Simulation summary

| Crystal | Symmetry | Case | Functional | Remark | Surface energy [J/m²] |
|---|---|---|---|---|---|
| AlSbO$_4$ (aluminum antimonate) | P2/c, #13 | (0 1 0) surface | r2SCAN meta-GGA | - | 1.60 |
| Zr5Al3C | P63/mcm | (11-22) surface | r2SCAN meta-GGA | - | 1.85 |
| KMoO$_3$ | Cmmm, #65 | (1 1 1) surface | r2SCAN meta-GGA | perhaps lowered by a distortion | 0.35 |
| Ba$_2$Ir$_5$Ga$_2$ | R$\bar{3}$m, #166 | (10$\bar{1}$7) surface | r2SCAN meta-GGA | - | 1.20 |
| NiCuZn$_2$ | Pmmn, #59 | (2 1 1) surface, treated as non-magnetic | r2SCAN meta-GGA | - | 1.52 |
| Ir2CuB | Cmcm | (110) facet | r2SCAN meta-GGA | - | 2.22 |
| Nb$_3$Te$_2$I$_6$ | P3m1, #156 | (0001) surface | r²SCAN+D4 | - | 0.11 |
| HfCoAs | Pnma, #62 | (0 1 3) surface, treated as non-magnetic | r2SCAN meta-GGA | - | 1.83 |
| 4Hb-tantalum disulfide | P6$_3$/mmc, #194 | (0001) surface | r²SCAN+rVV10 | - | 0.21 |
| Hf5InSb3 | P63/mcm | (11-22) surface | r2SCAN meta-GGA | - | 1.18 |
| LaPd$_3$Si | P4/nmm, #129 | (1 0 1) surface | r2SCAN meta-GGA | - | 1.34 |
| Rb$_5$Ce$_2$GdS$_8$ | C2/m, #12 | (1 1 0) surface | r²SCAN+rVV10 | - | 0.56 |
| UHf$_3$C$_4$ | Cmmm, #65 | (0 2 1) surface | r2SCAN meta-GGA | - | 1.58 |
| V$_3$Mn$_5$Si$_{16}$ | P2$_1$/m, #11 | (1 0 $\bar{2}$) surface | r2SCAN meta-GGA | - | 1.65 |
| Na3ScF6 | P21/c | (010) surface | r²SCAN+rVV10 | perhaps lowered by a distortion | 0.56 |
| TiW$_3$ | Immm, #71 | (1 1 0) surface | r2SCAN meta-GGA | - | 3.42 |
| Hf4CuAu3 | Pmm2 | (121) surface | GGA-PBEsol | - | 1.75 |
| TaMnAl | Cmcm, #63 | (0 0 1) surface | r2SCAN meta-GGA | - | 2.27 |
| La$_7$ScTi$_8$Sb$_8$O$_{48}$ | P312, #149 | (10$\bar{1}$0) surface | r2SCAN meta-GGA | may be polar | 1.56 |
| Li2Mg2Mo3O8 | Cm | (100) surface | GGA-PBEsol | may be polar | 0.95 |
| Ca2MgTeO6 | P21/c | (010) surface | r2SCAN meta-GGA | - | 1.45 |
| CuAl$_3$PN$_5$ | C222$_1$, #20 | (1 0 1) surface | r2SCAN meta-GGA | - | 2.30 |
| Li4(C2)(CN2) | P4/mmm | (100) surface | r2SCAN meta-GGA | perhaps lowered by a distortion | 0.42 |
| PbY$_2$O$_2$ | I4/mmm, #139 | (1 0 3) surface | r2SCAN meta-GGA | - | 0.80 |
| CdAlSbTe | R3m, #160 | (11$\bar{2}$0) surface | r²SCAN+rVV10 | - | 0.53 |
| T2-MgAl$_2$C$_2$ | - | (01$\bar{1}$2) surface | r2SCAN meta-GGA | - | 1.75 |
| Nb6Tc7Al | R-3 | (10-11) surface | r2SCAN meta-GGA | - | 3.05 |
| W2Co3Si | P63/mmc | (11-22) surface | r2SCAN meta-GGA | - | 2.90 |
| CdZn$_2$Sn$_3$N$_6$ | Pc, #7 | (1 3 0) surface | r²SCAN+rVV10 | may be polar | 1.69 |
| Pt$_5$Al | P$\bar{6}$2m, #189 | (10$\bar{1}$2) surface | r2SCAN meta-GGA | - | 1.68 |
| Li$_6$Hg$_3$Al$_4$SiS$_{14}$ | P3, #143 | (10$\bar{1}$0) surface | r2SCAN meta-GGA | - | 0.46 |
| K$_4$Sc$_{14}$S$_{21}$ | C2/m, #12 | (1 3 $\bar{5}$) surface | r2SCAN meta-GGA | - | 0.49 |